| compound | space group | system | functional | result |
|---|---|---|---|---|
| ordered Hf0.5Zr0.5TiMoN3 | Pm, No. 6 | - | r²SCAN | minimum first-shell coordination distance d_min of Zr 2.177 angstrom; d_max from Zr to its first coordination shell 2.256 angstrom |
| CuF2 | - | sheet, on the lattice of AgF2 | r²SCAN | ⟨dNN⟩ 1.946 angstrom; thickness t measured between outermost atomic centres 1.645 angstrom; ⟨dNN⟩ (Cu site, 4-fold coordination) 1.947 angstrom |